Computed values

Hg3Zn2Se2Te3 [Imm2] by TASK (remark: doubtful: the gap is so narrow that the bands may be inverted) → hole effective mass m_h* harmonically averaged over directions 0.087 m_e
Sr2AlO3H [I4mm], (110) in-plane biaxial strain of -3% by DFT-PBEsol → min. optical phonon freq. at Γ (imag. as negative) 128.8 cm-1, ⟨ε_∞⟩ 3.933, directionally averaged long-wavelength refractive index 1.983
L12 MnNi3, -1% uniaxial strain parallel to [110] by HSE12s → N(E) within ~0.2 eV of E_F 0.283 states/eV per atom, electron spin polarization in an energy window around E_F -9.30 %, highest spin moment of any atom 4.352 μ_B [experimental value: unstrained MnNi3 (Pm-3m): ordered moment 3.18 μB (powder, for Mn, ordered, W = 0.905, neutron diffraction)]
MoTa2VC3 [R3m] by DFT-PBEsol → N(E) within ~0.2 eV of E_F 0.466 states/eV per atom, Hill shear modulus 122.3 GPa, E_Hill 321.9 GPa, elastic modulus C11 526.5 GPa, elastic modulus C12 155.9 GPa, elastic modulus C13 194.6 GPa
BaPAs [P21/m] by SevenNet-0 (machine-learned potential) → bulk elastic modulus 40 GPa
wurtzite zinc telluride [P63mc], shear strain of +1.2% between the [11-20] and [0001] directions by DFT-r2SCAN → average nearest-neighbour interatomic distance 2.644 angstrom, min. Zn–1NN distance 2.644 angstrom, first-shell Zn bond distance (max.) 2.651 angstrom
BaPdCdGa [R3m], +1% uniaxial strain parallel to [0001] by DFT-HSE06 → N(E) within ~0.2 eV of E_F 0.478 states/eV per atom, Fermi velocity averaged over the Fermi surface 6.181 10⁵ m/s, total energy per atom referenced to zero strain 0.465 meV per atom, uniaxial stress (tension positive) 0.493 GPa
InGeSb [Cm], at the lattice parameters of InGeBi by BEEF-vdW (remark: doubtful) → N(E) within ~0.2 eV of E_F 0.627 states/eV per atom, Fermi velocity averaged over the Fermi surface 7.874 10⁵ m/s
Ti6HfAl [P-6m2] by TM → heat of formation -0.07 eV atom⁻¹
La3CuAl3Si2 [P-62m] by PET-OMat-S (machine-learned potential) → elastic modulus C44 62.31 GPa, ν_VRH 0.273, polycrystalline P-wave velocity 4.884 km/s, v_t (polycrystal) 2.730 km/s, Θ_D (elastic) 322.8 K
CaSc2Ni3 [P4/mmm] by vdW-DF → N(E) within ~0.2 eV of E_F 0.704 states/eV per atom
RuNiP [P-62m] by DFT-PBEsol → min. optical phonon freq. at Γ (imag. as negative) 62.36 cm-1
Al5N2P2As [Imm2] by DFT-PBEsol → min. optical phonon freq. at Γ (imag. as negative) 82.50 cm-1, ⟨ε_∞⟩ 8.175, directionally averaged long-wavelength refractive index 2.859
FeIr2Rh [I-4m2], at p = 4 GPa by PBEsol+SOC → net magnetic moment μ 0.71 Bohr magnetons per atom
CuLa2N2 [I4/mmm] by PET-MAD-S 1.6 (machine-learned potential) → volume per atom 17.3 Å³/atom
CaCdNH [P63mc] by PBEsol+D3(BJ)-ATM → static k value 11.9